First-principles data

Within r2SCAN+rVV10, bis(cyclopentadienyl)cobalt adsorbed on disordered RuO2 layer on Ru(0001), with 3.8 OH per nm² (a model of ruthenium's native oxide) (1.57 nm² cell) (remark: not checked against measurements; crowded by its periodic images; one patch of a glass that a learned potential made; the adsorbed molecule is an ion) is found to have an adsorption energy of the intact molecule, negative when bound of -2.33 eV.

Within optB88-vdW//r2SCAN+rVV10, tricarbonyl(1,3-cyclohexadiene)ruthenium adsorbed on a full inhibitor layer of aniline (bound by aniline → C6H6N* + ½ H2; 4.5 per nm²) on clean (100) surface of TiN (1.78 nm² periodic slab model) (remark: not checked against measurements) is found to have an adsorption energy of the intact molecule, negative when bound of -0.62 eV.